| Compound | Symmetry | System | Method | Remark | Result |
|---|---|---|---|---|---|
| InSbS | C2/m | S vacancy (V_S) | DD-RSH-CAM | further charges may be stable | transition level above valence band (0/-2) 1.34 eV; transition level below conduction band (0/-2) 0.18 eV |
| BiIrTe | P21/c | - | r2SCAN+rVV10 | - | field gradient Vzz (Ir) -6.10 ×10²¹ V/m²; field gradient's asymmetry (Ir) 0.75 |
| Sc₃PtAu₂ | P4/mmm | - | r²SCAN | - | field gradient Vzz (Au) 0.91 ×10²¹ V/m²; field gradient's asymmetry (Au) 0.00; quadrupole coupling size (Au) 12.0 MHz; highest NQR line (Au) 5.99 MHz |
| Na₂DyBiS₄ | P2/m | - | HSE06 | 4f levels left out | calculated band gap with spin-orbit coupling 2.22 eV; calculated least direct gap with spin-orbit coupling 2.35 eV |